First-principles data

HSE run on NaMn2CrF8 [Cmmm] finished: maximum absolute local magnetic moment on Mn (atomic-sphere integration) = 4.23 μB, maximum absolute local magnetic moment on Cr (atomic-sphere integration) = 2.47 μB
r²SCAN run on Hf4CoZn3 [P4/mmm] finished: Fermi-level DOS including spin-orbit effects = 0.66 per eV per atom, E_coh (SOC) = 4.41 eV per atom